First-principles data

Task: estimate the r²SCAN-L result for NbGa in Cmcm.
Answer: density of states within about 0.2 eV of the Fermi level 0.273 states/eV per atom and mean Fermi velocity 4.056 10⁵ m/s